compound  case  method  bond angle θ(Sb-H-Ga) [degrees]
GaSb  interstitial H, charge +1, C3v symmetry, atom: the defect's H, with 1 Sb and 1 Ga as neighbours  r2SCAN  179